First-principles data

Ba3WO6 [C2/m, no. 12] by PET-MAD-S 1.6 (machine-learned potential) => VRH shear modulus G 22.44 GPa, E_Hill 62.63 GPa, isotropic Poisson ratio (VRH) 0.396, polycrystalline longitudinal elastic wave velocity vl 4.374 km/s, transverse sound velocity vt of the polycrystalline aggregate 1.819 km/s, ΘD (elastic) 238.5 K
NaGaSi (11-20) [P63/mmc, no. 194], t_film = 4.1 Å by HSE06 hybrid DFT => calculated bandgap 1.1 eV
Na2ScO6I [R-3], (11-20) surface, 11.0 Å film by r2SCAN meta-GGA => average nearest-neighbor distance ⟨dNN⟩ 1.940 Å, slab thickness d between the centres of the outermost atoms 10.37 Å, minimum atomic pair distance r_min 1.787 Å
perite (PbBiO2Cl), (1 1 0) surface, t_film = 10.2 Å by r2SCAN meta-GGA => specific surface energy 0.4 J/m2